Calculated properties

1. CCHO* → CCO* + H* on Ru(10$\bar{1}$1): rev-vdW-DF2 breaking C-H bond distance at the TS 1.40 Å, imaginary frequency of the transition state (magnitude, rigid slab) 261 cm^-1, net Bader charge of the adsorbate at the transition state -0.71 e, change in forward activation energy on including zero-point energy -0.13 eV
2. the reaction RhCp(CO)2* → Rh(cyclo[CCHCHCHCH])(CO)2* + H* on Rh(111) precovered with 1.9 (Cp) per nm², 1.57 nm² cell: rev-vdW-DF2 breaking C-H bond distance at the TS 1.54 Å, imaginary frequency of the transition state (magnitude, rigid slab) 770 cm^-1, net Bader charge of the adsorbate at the transition state -0.54 e, change in forward activation energy on including zero-point energy -0.17 eV
3. elementary step cyclo[CCHCHCHCH]* + O* -> cyclo[CCCHCHCH]* + OH* on the Mo(111) surface: rev-vdW-DF2 breaking C-H bond distance at the TS 1.35 Å, r(H···O) of the newly forming bond in the transition structure 1.35 Å, imaginary frequency of the transition state (magnitude, rigid slab) 1315 cm^-1, net Bader charge of the adsorbate at the transition state -2.05 e, change in forward activation energy on including zero-point energy -0.14 eV